Computed values

Within PBEsol, Si: the Si(001) surface with 1 Cl, 1 Ge and 3 H added, structure 67f193 is found to have an energy change from the start of 0.70 eV.
HfO2: polar orthorhombic HfO2 with 1 N, 1 Zr and 3 H added, and 1 Hf and 1 O removed, in charge state +2, structure 960dcd was studied in PBEsol, where its energy change from the start equals 0.27 eV.